Calculated properties

Task: estimate the HSE06 ΔSCF on r2SCAN geometries result for a Ga atom (neighbours O at 1.82, 1.84, 1.84 and 1.87 Å; nearest metal Ga at 3.08 Å) in amorphous InGaZnO4 (defect-free, quenched sample 2) (remark: not checked against measurements; a learned potential made the glass).
Answer: core-level Ga 2p binding-energy shift (relative to its element's mean in the defect-free film) -0.03 eV